Calculated properties

crystal	symmetry	method	computed band gap [eV]
kyawthuite (bismuth antimonate)	C2/c, monoclinic	HSE06, corrected for spin-orbit coupling	4.1